SnPd2Sc2(100) surface (P4/mbm, No. 127) (3.7 Å thick) was studied in rev-vdW-DF2, where its density of states N(E) averaged over approximately E_F ± 0.2 eV equals 0.482 states/eV per atom.
NiCo2Fe4Mn3 (Pmmm, No. 47) was studied in PET-OMat-S (machine-learned potential) (remark: without LO-TO splitting), where its highest Γ-point phonon frequency equals 254 cm⁻¹.
A 2D sheet of ordered Hf0.4Zr0.6Se2 (C2/m, No. 12) (1 monolayer) was studied in N12-SX, where its calculated band gap equals 1.25 eV.
Ga2AuPt (Pmc2_1, No. 26) was studied in r2SCAN meta-GGA, where its length of lattice vector a equals 3.586 angstrom, its lattice parameter b equals 6.388 angstrom, its lattice constant c equals 5.848 angstrom, its volumetric mass density equals 13.18 g/cm^3, its mean nearest-neighbor separation equals 2.536 angstrom and its shortest interatomic distance d_min equals 2.503 angstrom.
Calcium incorporated on the gold sublattice (Ca_Au) (next to 10 Au and 2 Sn) in zeta′-SnAu5 (1/20 substitution) was studied in HSE06 hybrid DFT (remark: doubtful: it includes the strain energy of another functional's geometry), where its substitution energy equals -1.57 eV.
AlZrSr2O6 (Fm-3m, No. 225) was studied in r2SCAN meta-GGA, where its density of states N(E) averaged over approximately E_F ± 0.4 eV equals 0.474 states/eV per atom.
Within MACE-MPA-0+D3(BJ) (machine-learned potential), calcium incorporated on the potassium sublattice (Ca_K) (site 1 of 2) in K2RbCs3Sb2 (P3m1, No. 156) (1/8 substitution) is found to have a substitution energy of -0.58 eV.
Sn2Ge3S2Se3 (Cm) was studied in GGA-PBEsol, where its shortest interatomic distance d_min equals 2.501 angstrom.